DFT results

When tin (P43212) is calculated with HSE06, the median energy of the optical transitions is 2.069 eV.

When ZnSnO3 (R-3c) is calculated with HSE06, the median energy of the optical transitions is 10.75 eV.

We ran HSE06+BSE on BeHgPb2S4 (P-42m) and found that its median energy of the optical transitions is 3.991 eV.

We ran HSE06 on La2SSe2 (Cmcm) and found that its median energy of the optical transitions is 5.511 eV.